{"formula": "H-doped 180° (010) domain wall (H on the O site) in the polar orthorhombic Pca2_1 phase of Hf₀.₅Zr₀.₅O₂", "case": "no sign change of the tetragonal order parameter at the wall, polar sheets in register, layer-by-layer cation order along c, charge +1 defect at (x, y, z) = (0.25, 0.75, 0.25) of the nonpolar parent cell, 3-fold O site, one every 53 Å² of wall, O remains in its metal tetrahedron during wall migration", "xc": "PBEsol on r²SCAN+rVV10 geometries", "remark": "not checked against measurements; uncorrected for its images' field, which can attract the wall", "barrier for the wall to step through the defect (easier direction) [eV]": 0.054, "barrier for the wall to step through the defect (harder direction) [eV]": 0.076, "highest overall climb for the wall to pass the defect (easier direction) [eV]": 0.178, "highest overall climb for the wall to pass the defect (harder direction) [eV]": 0.202}